Computed values

MACE-MPA-0 (machine-learned potential) gives Li3PSSe3 [Cm] a softest optical mode frequency at q = 0 (negative if unstable) of 58.35 cm-1. PET-OMAD-S (machine-learned potential) gives TiPd<sub>2</sub> [I4/mmm, tetragonal] (remark: without LO-TO splitting) a highest Γ-point phonon frequency of 211 cm-1.